{"formula": "MgZn3Se4", "sg": "P-43m", "case": "Sn on Se's site, an ordered alloy", "xc": "r2SCAN with HSE06 band edges", "remark": "a charge may not be stable; the host's gap may be too narrow", "(3+/2+) triple donor level above the valence band [eV]": 0.69, "(3+/2+) triple donor level below the conduction band [eV]": 1.95, "(2+/+) double donor level above the valence band [eV]": 0.80, "(2+/+) double donor level below the conduction band [eV]": 1.84}